First-principles data

When [Hf(C5H7NO4)(OH)2(H2O)2] dissolved in water (distorted pentagonal bipyramidal, singlet, ligand bound by 1 amine N and 2 carboxyl O; ligand, in any protonation state: L-glutamate) is calculated with B3LYP-D4/C-PCM with no outer waters, the maximum Hf–O(water) bond length is 2.370 angstrom.